Li3Nb4O8 (space group P2/m) / r2SCAN meta-GGA / D_calc 5.58 g/cc / decomposition energy (negative if stable) 46 meV/atom / atomisation energy per atom 6.14 eV/atom / density of states at the Fermi level 0.12 per eV per atom
Cs3SbSe4 (space group I-43m), no spin / DFT (PBE) / D_calc 4.00 g/cc / atomisation energy per atom 2.79 eV/atom
monoclinic FeTlTe2 (space group C2/m) / r2SCAN+rVV10 / D_calc 6.97 g/cc / decomposition energy (negative if stable) 7 meV/atom / atomisation energy per atom 3.26 eV/atom
monoclinic RuNa3O4 (space group P2/c) / r2SCAN meta-GGA / D_calc 4.20 g/cc / decomposition energy (negative if stable) -68 meV/atom / atomisation energy per atom 4.21 eV/atom
orthorhombic Hf2LaRbO6 (space group Amm2), treated as non-magnetic / r2SCAN+rVV10 / D_calc 8.08 g/cc / atomisation energy per atom 7.15 eV/atom
orthorhombic Mn2GdSr3O8 (space group Amm2) / r2SCAN meta-GGA / D_calc 6.08 g/cc / decomposition energy (negative if stable) 7 meV/atom / atomisation energy per atom 5.65 eV/atom / density of states at the Fermi level 0.06 per eV per atom
tetragonal IrOs4Ta2SiB2 (space group P4/mbm) / DFT (PBE) / D_calc 17.48 g/cc / decomposition energy (negative if stable) -15 meV/atom / atomisation energy per atom 7.92 eV/atom / density of states at the Fermi level 0.22 per eV per atom
orthorhombic RhTa3B4 (space group Pmmm), treated as non-magnetic / DFT (PBE) / D_calc 13.06 g/cc / atomisation energy per atom 7.59 eV/atom / density of states at the Fermi level 0.55 per eV per atom
orthorhombic IrCeGe (space group Pnma) / r2SCAN meta-GGA / D_calc 11.39 g/cc / atomisation energy per atom 5.93 eV/atom / density of states at the Fermi level 1.29 per eV per atom
tetragonal SnZn2Ir4Mn (space group P4/mmm) / r2SCAN meta-GGA / D_calc 15.42 g/cc / atomisation energy per atom 5.02 eV/atom / density of states at the Fermi level 0.37 per eV per atom
hexagonal Ti7Zr2O9 (space group P-62m) / DFT (PBE) / D_calc 5.51 g/cc / decomposition energy (negative if stable) 36 meV/atom / atomisation energy per atom 6.86 eV/atom / density of states at the Fermi level 0.10 per eV per atom
tetragonal TcKAs (space group P4/nmm) / r2SCAN+rVV10 / D_calc 5.04 g/cc / decomposition energy (negative if stable) 93 meV/atom / atomisation energy per atom 3.85 eV/atom / density of states at the Fermi level 0.32 per eV per atom
orthorhombic Tl3PS4 (space group Cmcm) / r2SCAN meta-GGA / D_calc 5.83 g/cc / atomisation energy per atom 3.19 eV/atom [observed: Tl3PS4 (K3PS4 type, Pnma): density = 6.04 g/cm³ (X-ray density, X-ray diffraction)]
triclinic WCl4 (space group P-1) / r2SCAN+U+rVV10 / D_calc 4.37 g/cc / decomposition energy (negative if stable) 33 meV/atom [observed: WCl4 (C2/m): density = 4.62 g/cm³ (288 to 298 K)]
orthorhombic UScO3 (space group Imma) / r2SCAN meta-GGA / D_calc 8.35 g/cc / decomposition energy (negative if stable) 111 meV/atom / atomisation energy per atom 7.07 eV/atom
antiperovskite AlLa3C / DFT (PBE) / D_calc 5.37 g/cc / decomposition energy (negative if stable) 54 meV/atom / atomisation energy per atom 4.98 eV/atom / density of states at the Fermi level 0.79 per eV per atom